Simulation summary

Formula; Symmetry; Theory; Result; experimental value
tetragonal ordered Mg0.25Hg0.5Cd0.25Se; I-42m; r2SCAN+rVV10; "crystallographic density Dx 6.32 g/cm³; energy relative to competing phases 28 meV atom⁻¹; cohesive energy per atom 2.58 eV per atom"; -
tetragonal Al3SiTi4; I4/mmm; r2SCAN meta-GGA; "crystallographic density Dx 4.02 g/cm³; energy relative to competing phases 86 meV atom⁻¹; cohesive energy per atom 4.75 eV per atom; density of states at the Fermi energy 0.68 per eV per atom"; -
α-GeSe; -; r2SCAN+rVV10; "crystallographic density Dx 5.32 g/cm³; energy relative to competing phases 29 meV atom⁻¹; cohesive energy per atom 3.59 eV per atom"; density 5.6 g/cm³ (orthorhombic, 298 K), cohesive energy 642 kJ/mol (heats of formation)
BaPtZn; P4/nmm; r2SCAN meta-GGA; "crystallographic density Dx 8.74 g/cm³; cohesive energy per atom 3.76 eV per atom; density of states at the Fermi energy 0.282 per eV per atom"; -
monoclinic ordered Rb0.5Na0.25Li0.25YbI3; C2/m; r2SCAN+rVV10; "crystallographic density Dx 4.77 g/cm³; energy relative to competing phases 33 meV atom⁻¹; cohesive energy per atom 3.19 eV per atom"; -
tetragonal N3RbZr2; I4/mmm; r2SCAN meta-GGA; "crystallographic density Dx 5.34 g/cm³; cohesive energy per atom 5.91 eV per atom"; -
monoclinic La4Nd2O9; C2/m; r2SCAN meta-GGA; "crystallographic density Dx 6.62 g/cm³; energy relative to competing phases 12 meV atom⁻¹"; -
Zr4Cu2Si5S3; P4mm; r2SCAN+rVV10; "crystallographic density Dx 5.37 g/cm³; energy relative to competing phases 110 meV atom⁻¹; cohesive energy per atom 5.65 eV per atom; density of states at the Fermi energy 0.20 per eV per atom"; -
Zr6N5; C2/m; r2SCAN meta-GGA; "crystallographic density Dx 7.06 g/cm³; energy relative to competing phases -1 meV atom⁻¹; cohesive energy per atom 7.07 eV per atom; density of states at the Fermi energy 0.38 per eV per atom"; -
LuYAl2O6; Pmn21; r2SCAN meta-GGA; "crystallographic density Dx 6.82 g/cm³; energy relative to competing phases 8 meV atom⁻¹; cohesive energy per atom 6.87 eV per atom"; -
Fe3Pt5Al; C2; r2SCAN meta-GGA; "crystallographic density Dx 15.13 g/cm³; energy relative to competing phases 108 meV atom⁻¹; cohesive energy per atom 5.53 eV per atom; density of states at the Fermi energy 0.44 per eV per atom"; -
orthorhombic Ni4Pd5; Immm; r2SCAN meta-GGA; "crystallographic density Dx 10.66 g/cm³; energy relative to competing phases 30 meV atom⁻¹; cohesive energy per atom 4.33 eV per atom; density of states at the Fermi energy 0.96 per eV per atom"; -